Calculated properties

HfSiN2O (Cm); PBEsol; conduction-band effective mass 1.08 m_e